Task: estimate the r2SCAN result for a (11-20)-oriented surface of rhombohedral CaSb2Ti in R3m (film thickness 4.0 Å).
Answer: mean distance to the nearest neighbour 2.742 Å, distance between the film's outermost nuclei 2.760 Å and shortest distance between two atoms 2.638 Å